{"compound": "bare hexagonal La2O3(0001)", "system": "band of the antisymmetric Si-C stretch of CH3 bonded to Si (mixed with the rock of CH3 bonded to Si; 2 modes per cell) at the reacting site after the step SiMe3(NMe2) → SiMe3* + NMe2*, 1.2 nm² cell", "method": "r2SCAN+rVV10", "remark": "such values missed their lab check in r2SCAN+rVV10; the product may have lower forms", "lower end of the band's harmonic frequency range [cm⁻¹]": 674, "max. harmonic freq. in the band [cm⁻¹]": 682}